Relaxed structures from a DFT study of the aqueous equilibrium [Cd(C2H6O7P2)(H2O)4] ⇌ [Cd(C2H5O7P2)(H2O)4]⁻ + H⁺; ligand, in any protonation state: 1-hydroxyethane-1,1-diphosphonate

They can include metastable forms and fragments. Learned potentials proposed many of the starting structures.

A dissolved species (2 C, 1 Cd, 13 H, 11 O and 2 P atoms, charge -1, singlet), relaxed in B3LYP-D4 in a continuum of water:
29
pbc="F F F"
Cd -0.964 -0.518 -1.359
O -0.337 1.483 -0.373
P 1.062 1.481 0.221
O 1.449 3.002 0.621
O 2.168 1.003 -0.683
C 1.043 0.599 1.843
C 2.463 0.455 2.382
O 0.288 1.436 2.748
P 0.137 -1.049 1.724
O 0.247 -1.521 0.258
O -1.307 -0.654 2.089
O 0.769 -2.023 2.693
H 2.965 1.433 2.431
H 2.434 0.025 3.394
H 3.06 -0.208 1.741
O -2.864 -0.532 0.023
O -1.584 -2.542 -2.404
O 0.976 -0.279 -2.709
O -2.205 0.53 -3.065
H -2.353 -0.602 0.896
H -1.111 -3.296 -2.016
H 1.56 0.176 -2.04
H -1.737 1.308 -3.41
H -0.622 1.078 2.738
H 0.824 3.4 1.251
H -1.345 -2.553 -3.345
H -3.042 0.878 -2.717
H -3.357 -1.363 -0.064
H 1.383 -1.145 -2.867

A dissolved species (2 C, 1 Cd, 15 H, 12 O and 2 P atoms, charge -1, singlet), relaxed in B3LYP-D4 in a continuum of water:
32
pbc="F F F"
Cd -1.221 0.79 -0.142
O -0.291 -0.287 1.721
P 1.206 -0.476 1.914
O 1.942 0.927 1.585
O 1.649 -0.944 3.265
C 1.793 -1.591 0.567
C 1.096 -2.951 0.675
O 3.215 -1.74 0.757
P 1.51 -0.819 -1.111
O -0.015 -0.798 -1.328
O 2.054 0.627 -0.991
O 2.262 -1.674 -2.106
H 1.319 -3.418 1.647
H 0.007 -2.853 0.575
H 1.457 -3.621 -0.121
O -0.433 2.587 1.341
O -3.116 2.184 -0.036
O -2.766 -0.903 0.608
O -2.303 0.198 -2.376
O 0.057 2.275 -1.553
H 2.069 0.997 0.579
H 3.573 -2.168 -0.038
H 0.444 2.232 1.593
H -0.236 3.363 0.793
H -3.593 2.179 -0.882
H -2.868 3.112 0.108
H -2.223 -1.161 1.374
H -3.586 -0.545 0.983
H -2.212 0.919 -3.018
H -1.477 -0.323 -2.462
H -0.211 2.139 -2.475
H 0.901 1.746 -1.446

A dissolved species (2 C, 1 Cd, 11 H, 10 O and 2 P atoms, charge -1, singlet), relaxed in B3LYP-D4 in a continuum of water:
26
pbc="F F F"
Cd -0.604 -1.789 0.702
O -0.995 1.429 1.798
P 0.49 1.191 1.472
O 1.449 2.019 2.293
O 0.84 -0.317 1.51
C 0.602 1.74 -0.327
C 1.932 2.416 -0.652
O -0.464 2.689 -0.551
P 0.3 0.348 -1.503
O 1.53 -0.487 -1.74
O -0.014 1.096 -2.9
O -0.949 -0.415 -1.08
H 1.969 2.721 -1.709
H 2.773 1.737 -0.457
H 2.055 3.311 -0.025
O -1.382 -3.846 1.285
O -2.331 -0.789 1.894
O 1.136 -2.817 -0.486
H -1.142 2.49 0.125
H -0.738 1.742 -2.83
H -2.328 -3.838 1.506
H -1.287 -4.507 0.578
H -1.922 0.14 1.896
H -3.135 -0.728 1.355
H 0.815 -3.496 -1.101
H 1.4 -2.039 -1.053

A dissolved species (2 C, 1 Cd, 17 H, 13 O and 2 P atoms, charge -1, singlet), relaxed in B3LYP-D4 in a continuum of water:
35
pbc="F F F"
Cd -0.092 -1.742 0.147
O 2.183 0.889 -1.576
P 1.906 1.747 -0.34
O 2.007 0.916 0.953
O 2.743 3.02 -0.305
C 0.159 2.448 -0.437
C -0.285 2.928 0.952
O 0.231 3.577 -1.338
P -1.11 1.326 -1.164
O -1.338 0.164 -0.22
O -0.827 1.014 -2.602
O -2.49 2.179 -1.056
H -1.208 3.521 0.87
H -0.472 2.086 1.63
H 0.495 3.564 1.398
O 2.299 -1.693 0.534
O -1.378 -3.126 -1.339
O 0.813 -1.276 -1.995
O -2.383 -1.936 1.225
O 0.241 -3.827 1.225
O 0.252 -0.565 2.235
H 1.121 3.956 -1.208
H -2.557 2.887 -1.718
H 2.376 -0.702 0.651
H 2.771 -1.893 -0.288
H -1.815 -3.864 -0.884
H -0.807 -3.543 -2.004
H 1.421 -0.486 -1.818
H 0.085 -0.844 -2.481
H -2.543 -1.038 0.878
H -2.325 -1.822 2.187
H 0.836 -3.722 1.985
H -0.586 -4.172 1.599
H 0.854 0.137 1.854
H -0.575 -0.107 2.448

A dissolved species with 12 outer waters (2 C, 1 Cd, 37 H, 23 O and 2 P atoms, charge -1, singlet), relaxed in B3LYP-D4 in a continuum of water:
65
pbc="F F F"
Cd -0.57 0.199 -1.739
O 0.439 1.979 -0.65
P 1.612 1.688 0.28
O 2.303 3.072 0.679
O 2.691 0.807 -0.298
C 0.955 1.005 1.866
C 2.106 0.641 2.801
O 0.165 2.047 2.485
P -0.203 -0.447 1.558
O 0.044 -0.956 0.13
O -1.592 0.193 1.707
O 0.083 -1.53 2.589
H 2.755 1.514 2.97
H 1.709 0.306 3.769
H 2.715 -0.168 2.376
O -2.619 0.738 -0.663
O -1.444 -1.793 -2.699
O 1.611 -0.111 -2.628
O -1.32 1.398 -3.565
H -2.352 0.563 0.285
H -1.014 -2.548 -2.224
H 2.134 0.24 -1.862
H -0.503 1.773 -3.976
H -0.769 1.802 2.327
H 1.66 3.783 0.977
H -1.232 -1.9 -3.64
H -1.853 2.144 -3.206
H -3.241 0.017 -0.928
H 1.839 -1.08 -2.649
O 0.669 -5.261 0.832
H 1.3 -5.904 0.473
H 1.226 -4.591 1.302
O 2.046 -3.196 1.996
H 1.316 -2.564 2.266
H 2.553 -3.371 2.803
O -3.992 -1.403 -1.65
H -3.183 -1.642 -2.155
H -4.661 -1.2 -2.321
O -2.9 3.082 -2.023
H -3.817 3.317 -2.225
H -2.943 2.292 -1.43
O -0.07 -3.353 -1.02
H 0.1 -4.123 -0.427
H -0.013 -2.545 -0.445
O -0.803 -1.059 5.145
H -1.599 -0.532 4.92
H -0.423 -1.258 4.256
O 3.496 -1.811 0.035
H 3.167 -0.883 0.018
H 2.993 -2.262 0.751
O 0.392 4.731 1.543
H 0.093 3.935 2.027
H -0.146 4.736 0.716
O -0.656 4.42 -0.996
H -0.201 3.544 -0.927
H -1.552 4.17 -1.302
O 2.299 -2.704 -2.292
H 2.809 -2.449 -1.482
H 1.449 -3.038 -1.92
O 1.205 1.955 -4.419
H 1.414 1.743 -5.341
H 1.49 1.169 -3.898
O -2.942 0.439 4.023
H -3.75 -0.09 3.943
H -2.477 0.331 3.151

A dissolved species with 12 outer waters (2 C, 1 Cd, 39 H, 24 O and 2 P atoms, charge -1, singlet), relaxed in B3LYP-D4 in a continuum of water:
68
pbc="F F F"
Cd -1.771 0.391 -0.516
O -0.615 0.166 1.423
P 0.82 -0.178 1.791
O 1.768 1.011 1.261
O 1.088 -0.391 3.248
C 1.307 -1.643 0.779
C 0.472 -2.851 1.213
O 2.704 -1.86 1.038
P 1.081 -1.254 -1.032
O -0.43 -1.267 -1.336
O 1.65 0.177 -1.198
O 1.833 -2.289 -1.849
H 0.707 -3.111 2.256
H -0.602 -2.639 1.138
H 0.697 -3.72 0.577
O 0.134 3.431 1.797
O -2.904 2.323 0.183
O -3.514 -0.854 0.573
O -3.279 0.169 -2.321
O -0.348 1.732 -1.937
H 1.835 0.915 0.258
H 2.976 -2.718 0.628
H 0.724 2.677 1.607
H -0.197 3.713 0.916
H -2.399 3.079 -0.197
H -2.802 2.436 1.168
H -3.392 -0.738 1.543
H -4.326 -0.36 0.336
H -4.131 0.485 -1.943
H -3.065 0.781 -3.043
H -0.512 1.353 -2.828
H 0.505 1.286 -1.67
O -0.858 -1.522 4.828
H -0.13 -1.123 4.289
H -0.725 -1.175 5.722
O 4.902 -0.512 -0.137
H 4.084 -0.935 0.203
H 4.648 -0.151 -1.013
O -2.618 -0.136 3.127
H -1.834 -0.032 2.527
H -2.24 -0.664 3.864
O -5.216 1.052 -0.594
H -4.585 1.741 -0.286
H -6.093 1.462 -0.616
O 3.875 0.52 -2.604
H 3.018 0.457 -2.098
H 4.038 1.468 -2.717
O -2.383 2.69 2.805
H -1.436 2.862 2.591
H -2.427 1.766 3.129
O -0.516 -0.206 -4.004
H -0.633 -0.691 -3.159
H 0.414 -0.413 -4.244
O 2.18 -1.107 -4.341
H 2.82 -0.431 -4.044
H 2.057 -1.645 -3.522
O 3.366 -4.039 -0.528
H 4.288 -3.951 -0.813
H 2.845 -3.464 -1.149
O -0.989 4.049 -0.722
H -0.666 3.338 -1.327
H -0.977 4.874 -1.229
O -2.483 -3.089 -0.934
H -1.669 -2.574 -1.128
H -2.99 -2.476 -0.368
O 4.545 1.518 1.765
H 3.571 1.441 1.771
H 4.801 0.851 1.089
